First-principles data

When trigonal ZrTe2 (0001) on a kagome CoSn (0001) substrate is calculated with r²SCAN+rVV10, the work of separation W_sep is 0.998 J/m2, the shortest nearest-neighbor distance across the interface is 2.52 Å and the contact potential difference Φ(film) − Φ(substrate) is 0.255 eV.

When rhombohedral Bi4Se3 (0001) on a L12 Ni3Si (111) substrate is calculated with r²SCAN+rVV10, the work of separation W_sep is 1.35 J/m2, the shortest nearest-neighbor distance across the interface is 2.61 Å and the contact potential difference Φ(film) − Φ(substrate) is -0.811 eV.

We ran r²SCAN+rVV10 on I4/m Zr5Te4(110) on Fm-3m CaO(100) (remark: this method failed a lab check: work of separation) and found that its work of separation W_sep is 0.641 J/m2.

We ran r²SCAN+rVV10 on hexagonal Mg (10-10) on a HfO2 (011) [Pbca] substrate, coincidence cell 4 (remark: this method failed a lab check: work of separation) and found that its work of separation W_sep is 1.25 J/m2.